Crystal; Symmetry; lab value; Functional; Result
rubidium disilicate; C2/c; Rb2Si2O5 (amorphous): density = 3.275 g/cm³; r²SCAN; "density 3.35 g/cm³; energy above competing phases 22 meV/atom; cohesive energy 5.49 eV/atom"
TiSnO3; I4; -; r²SCAN; "density 4.88 g/cm³; cohesive energy 5.81 eV/atom"